Calculated properties

At the LDA level, GaGeSe in R$\bar{3}$m shows a volume of 23.3 Å³/atom.
According to r2SCAN+D3(BJ)-ATM+SOC, the (010) surface plane of intermetallic TaRh$_{2}$ in Cmcm (11.9 Å thick film) has a work function of 4.71 eV.
At the LDA level, a 2D sheet of MgCaP$_{2}$Se$_{6}$ shows an electron affinity of 4.37 eV.
According to r2SCAN, TiRh2Al3 in P4/mmm has a lattice constant a of 2.946 Å, a lattice constant c of 9.808 Å, a density of 6.527 g/cm³, a mean distance to the nearest neighbour of 2.610 Å and a shortest distance between two atoms of 2.568 Å.